Computed values

WMoSTe3 in P3m1 / HSE06@PBE / theoretical band-gap energy 0.85 eV
MoAl2 in P4/mmm, under biaxial strain of +1.5% in the (001) plane / EAM (force field) / volume per atom 22.4 A^3/atom
TeSi3O8 in C2 / DFT-PBEsol (remark: doubtful) / CBM effective mass 4.41 m_0
AuCuSn2 in R3 / DFT (r2SCAN) / E_f -0.06 eV per atom
bridgmanite (MgSiO3) in Pnma / DFT-PBEsol / theoretical band-gap energy 5.77 eV [observed: MgSiO3 (enstatite, Pbca): band gap 8.8 eV (300 K, normal-incidence specular reflectance)]
Cd6S3SeTe2 in P3m1, -1.5% uniaxial strain along [11-20] / PET-OMAD-S (machine-learned potential) / volume per atom 28.1 A^3/atom
Zn5S3SeTe in Imm2 / rSCAN / CBM effective mass 0.16 m_0
Ti4GeC3 in P-43m / PET-MAD-S 1.6 (machine-learned potential) / E_f -0.08 eV per atom
K2HgSnCl6 in P4/mmm / MACE-MPA-0 (machine-learned potential) / E_f -1.35 eV per atom
WMoS2Te2 in P3m1 / hybrid DFT (HSE06) / theoretical min. direct gap 1.584 eV
Cd5S2SeTe2 in I-4m2, uniaxial ε_[001] = +2.4%, ε⊥ = 0 / DFT-PBE / theoretical band-gap energy 0.28 eV
Mg2YNbO6 in Cc / DFT (r2SCAN) / volume per atom 12.9 A^3/atom
WAs2 in I4/mmm / PBE+D3(BJ) / volume per atom 17.3 A^3/atom
TiCu in P-6m2, pressurized to 10 GPa / RPBE / electronic density of states near the Fermi level (within about 0.2 eV) 1.091 states/eV per atom / mean magnitude of the group velocity on the Fermi surface 2.886 10⁵ m/s
Zn2STe in R3m / DFT-PBE / bulk modulus B0 53 GPa
ScBi2GaO6 in R-3, under biaxial strain of -1% in the (0001) plane / DFT-PBEsol / lattice strain Δd/d0 of the (0001) planes 0.545 %
CoNi7SiGe7 in Cm / PET-OMat-S (machine-learned potential) / E_f -0.31 eV per atom
Sc4InGaN6 in Pm / DFT (r2SCAN) (remark: doubtful) / directionally averaged hole effective mass (harmonic mean) 0.589 m_0
RePt3SSe7 in P3m1 / DFT-PBE (remark: doubtful: it includes the strain energy of another functional's geometry) / E_f -0.26 eV per atom
InGaSe2 in R3m / PBE+D3(BJ) / volume per atom 26.7 A^3/atom
ZrSiGe in F222, in the TiSiGe lattice / DFT-PBE / electronic density of states near the Fermi level (within about 0.2 eV) 0.305 states/eV per atom
rock-salt ScN in Fm-3m, +1% biaxial strain in the (111) plane / PET-MAD-S 1.6 (machine-learned potential) / minimum optical phonon frequency ω_min at the Γ point (imaginary modes negative) 346.9 cm^-1
Li2SnN2 in P-3m1, [0001]–[1-100] shear strain: +2.25% / r2SCAN+rVV10 / theoretical band-gap energy 2.56 eV
Co3Al2GeO8 in Imm2 / DFT-PBE / net magnetic moment μ 0.10 Bohr magnetons per atom